compound, space group, functional, hull distance [meV per atom], mass per unit volume [g/cc]
RbCeCoF6, Imma, r2SCAN+U, 85, 4.43